DFT results

Formula	System	Functional	Remark	Result
pristine monoclinic HfO₂(1̄11) slab after adding 1.5 HF per nm² as adsorbate	periodic surface cell, 1.31 nm² in area	r2SCAN+rVV10	-	mean Bader charge before modification of surface O bonded to 1 H of the added atoms -1.25 e; post-modification mean Bader charge of surface O bound to 1 added H -1.29 e; avg. O-Hf back bond length, surface before modification, intact bonds, surface O with 1 added H 1.968 angstrom; mean bond distance from surface O carrying 1 added H to its back-bonded Hf neighbors, intact bonds, after modification 2.172 angstrom
Br adsorbed on clean Ru(0001), coverage 15.9 nm⁻²	periodic surface cell, 0.76 nm² in area	r2SCAN+rVV10	a rebuilt layer, which a real surface needn't reach	mean Bader charge before modification of surface Ru bonded to 1 Br of the added atoms -0.06 e; post-modification mean Bader charge of surface Ru bound to 1 added Br 0.14 e; initial mean bond distance to back-bonded Ru neighbours, intact bonds, for surface Ru that takes up 1 added Br 2.652 angstrom; mean bond distance from surface Ru carrying 1 added Br to its back-bonded Ru neighbours, intact bonds, after modification 2.639 angstrom
reconstructed fluorinated β-Ga₂O₃(010) with terminal and bridging F after adsorption of 4.4 HF/nm²	periodic surface cell, 1.37 nm² in area	r2SCAN+rVV10	a rebuilt layer, which a real surface needn't reach	initial mean Bader charge on lifted surface O with 2 bonds to added H -1.31 e; mean Bader charge after the modification, lifted surface O bonded to 2 H of the added atoms -1.21 e; ⟨d(O–Ga)⟩ before modification (unbroken back bonds, lifted surface O bound to 2 added H) 1.862 angstrom; ⟨d(O–Ga)⟩ after modification (unbroken back bonds, lifted surface O bound to 2 added H) 1.943 angstrom
initially bare Rh(111), after adsorbing 16.1 H per nm²	0.75 nm² cell	r2SCAN+rVV10	r2SCAN+rVV10's magnetism here may be an artefact	mean Bader charge before modification of surface Rh bonded to 3 H of the added atoms -0.05 e; post-modification mean Bader charge of surface Rh bound to 3 added H 0.13 e; initial mean bond distance to back-bonded Rh neighbours, intact bonds, for surface Rh that takes up 3 added H 2.668 angstrom; mean bond distance from surface Rh carrying 3 added H to its back-bonded Rh neighbours, intact bonds, after modification 2.683 angstrom